First-principles data

Calculations on B-tantalum pentoxide (-0.5% equibiaxial strain in (001)) with HSE06+BSE yield an energy of the lowest bright exciton of 4.428 eV and a refractive index at 589 nm with excitons of 2.405. In experiments on unstrained Ta2O5 (phase not stated), the refractive index is 2.28 (at 400 nm). With HSE06+BSE, we obtain for Ba3V2O8 in R-3m (-0.75% uniaxial strain along [1-100]) (remark: doubtful: the result may have an error that comes from the set-up or the analysis) an energy of the lowest bright exciton of 4.030 eV. Calculations on zinc peroxide (ZnO2) in No. 205 (+0.5% equibiaxial strain in (110)) with G0W0+BSE (remark: doubtful: the k-points may have missed a band edge, or a crossing of bands) yield an energy of the lowest bright exciton of 4.524 eV. Calculations on delafossite copper aluminum oxide in No. 166 (+1% equibiaxial strain in (10-10)) with HSE06+BSE yield an energy of the lowest bright exciton of 3.561 eV and a refractive index at 589 nm with excitons of 2.465.